First-principles data

* rock salt CaO [Fm-3m], +3.6% isotropic strain within the (001) plane: PET-MAD-S 1.6 (machine-learned potential) E(ε) − E(0) 23.57 meV per atom, average in-plane stress (σxx + σyy)/2 (tensile > 0) 6.930 GPa
* 3R-CuGaO2, -1% isotropic strain within the (0001) plane: PET-OMAD-S (machine-learned potential) E(ε) − E(0) 1.975 meV per atom, average in-plane stress (σxx + σyy)/2 (tensile > 0) -2.949 GPa
* trigonal GeSSe [P3m1], -0.5% strain applied along the [0001] axis: r2SCAN+D3(BJ) E(ε) − E(0) 0.107 meV per atom, σ (uniaxial, tension positive) -0.151 GPa
* cubic CdSe [F-43m], +1.6% isotropic strain within the (001) plane: DFT-PBEsol E(ε) − E(0) 1.687 meV per atom, average in-plane stress (σxx + σyy)/2 (tensile > 0) 0.659 GPa
* Li3Au [Fm-3m], +3% uniaxial strain along [001]: PET-OMAD-S (machine-learned potential) E(ε) − E(0) 0.277 meV per atom, σ (uniaxial, tension positive) 0.165 GPa
* cubic Pd [Fm-3m], sheared by +3.38% between the [110] and [001] axes: EAM (force field) E(ε) − E(0) 3.752 meV per atom, shear stress τ 2.413 GPa
* zinc blende ZnSe [F-43m], (110) biaxial strain, ε∥ = +3%, ε⊥ = 0: WC E(ε) − E(0) 16.72 meV per atom, average in-plane stress (σxx + σyy)/2 (tensile > 0) 4.083 GPa
* cubic Al [Fm-3m], +1.5% isotropic strain within the (001) plane: DFT-r2SCAN (remark: doubtful: the k-mesh, or the interpolation on it, may be too coarse) E(ε) − E(0) 4.643 meV per atom, average in-plane stress (σxx + σyy)/2 (tensile > 0) 2.911 GPa
* MgZn2O3 [I-4m2], +1% biaxial strain in the (100) plane: DFT-PBEsol E(ε) − E(0) 1.481 meV per atom, average in-plane stress (σxx + σyy)/2 (tensile > 0) 2.175 GPa
* trigonal ordered Sc0.5Ga0.5N [P3m1], (0001) biaxial strain, ε∥ = +2%, ε⊥ = 0: DFT-r2SCAN E(ε) − E(0) 11.63 meV per atom, average in-plane stress (σxx + σyy)/2 (tensile > 0) 7.035 GPa
* rhombohedral NaTlO2 [R-3m], -1% isotropic strain within the (0001) plane: PBEsol+D3(BJ) E(ε) − E(0) 1.740 meV per atom, average in-plane stress (σxx + σyy)/2 (tensile > 0) -2.160 GPa
* B4 ZnO, +3.6% isotropic strain within the (0001) plane: PET-MAD-S 1.6 (machine-learned potential) E(ε) − E(0) 20.05 meV per atom, average in-plane stress (σxx + σyy)/2 (tensile > 0) 7.228 GPa
* cubic Na3SbSe4, +0.5% isotropic strain within the (001) plane: DFT-PBEsol E(ε) − E(0) -0.017 meV per atom, average in-plane stress (σxx + σyy)/2 (tensile > 0) 0.196 GPa
* zinc-blende GaAs [F-43m], +3% uniaxial strain along [001]: PET-OMAD-S+D3(BJ) (machine-learned potential) E(ε) − E(0) 4.376 meV per atom, σ (uniaxial, tension positive) 2.194 GPa
* tetragonal PtS, -1.5% isotropic strain within the (001) plane: DFT-PBE E(ε) − E(0) 4.308 meV per atom, average in-plane stress (σxx + σyy)/2 (tensile > 0) -2.321 GPa
* body-centered tetragonal In, +2% strain applied along the [100] axis: AM05 (remark: doubtful) E(ε) − E(0) -0.842 meV per atom
* delafossite AgInO2 [R-3m], +3% isotropic strain within the (0001) plane: vdW-DF-cx E(ε) − E(0) 14.54 meV per atom, average in-plane stress (σxx + σyy)/2 (tensile > 0) 4.918 GPa
* rutile GeO2 [P42/mnm], +1% biaxial strain in the (001) plane: PET-OMat-S (machine-learned potential) E(ε) − E(0) 1.773 meV per atom, average in-plane stress (σxx + σyy)/2 (tensile > 0) 2.810 GPa
* cubic ordered Mg0.75Zn0.25O [Pm-3m], -2% isotropic strain within the (001) plane: DFT-PBE E(ε) − E(0) 7.675 meV per atom, average in-plane stress (σxx + σyy)/2 (tensile > 0) -6.385 GPa
* ceria (CeO2) [Fm-3m], -2% biaxial strain in the (001) plane: DFT-PBEsol E(ε) − E(0) 14.18 meV per atom, average in-plane stress (σxx + σyy)/2 (tensile > 0) -8.446 GPa
* cubic KTaO3, +0.75% isotropic strain within the (001) plane: rev-vdW-DF2 E(ε) − E(0) 2.258 meV per atom, average in-plane stress (σxx + σyy)/2 (tensile > 0) 3.532 GPa
* β-SiC, +0.8% strain applied along the [110] axis: EDIP (force field) E(ε) − E(0) 0.781 meV per atom, σ (uniaxial, tension positive) 2.997 GPa
* rhombohedral ordered Sc0.5In0.5N [R3m], -0.8% isotropic strain within the (0001) plane: DFT (LDA) E(ε) − E(0) 1.674 meV per atom, average in-plane stress (σxx + σyy)/2 (tensile > 0) -2.332 GPa
* zinc blende CdTe [F-43m], +0.75% isotropic strain within the (111) plane: r2SCAN+D3(BJ) E(ε) − E(0) 0.884 meV per atom, average in-plane stress (σxx + σyy)/2 (tensile > 0) 0.547 GPa